Calculated properties

crystal & space group & theory & cell volume per atom [Å3/atom] \\
\hline
Ru$_{2}$YSi$_{2}$ & I4/mmm & DFT (PBEsol) & 16 \\
LaGeAlTiO$_{6}$ & F$\bar{4}$3m & SCAN & 11 \\